Computed values

FeSi-type RuSi [P213], interstitial Pt by HSE06 -> minimum Pt–Si interatomic distance in charge state +1 2.16 angstrom, minimum Pt–Si interatomic distance in charge state 0 2.17 angstrom, minimum Pt–Si interatomic distance in charge state -1 2.17 angstrom, minimum Pt–Si interatomic distance in charge state -2 2.16 angstrom